Computed values

When a film, in (001) orientation, of Au6Cu5In (parent-cubic {110} orientation, thickness of about 13 Å, with replacement of the outermost gold by nickel) is calculated with DFT-HSE06, the density of states within about 0.2 eV of the Fermi level is 0.305 states/eV per atom.

When a (110)-oriented surface of tetragonal Ta8Ir (space group I4/mmm) (13.7 Å thick film) is calculated with DFT-r2SCAN, the surface energy is 2.8 J/m².

When a (10-10)-oriented surface of hexagonal Ni6Ge2Si (space group P-62m) (22.2 Å thick film) is calculated with DFT (LDA), the density of states within about 0.2 eV of the Fermi level is 0.440 states/eV per atom.

We ran DFT-HSE06 on triclinic Hg5BiTe6 (space group P1) (far configuration) and found that its calculated gap between filled and empty levels is 0.000 eV.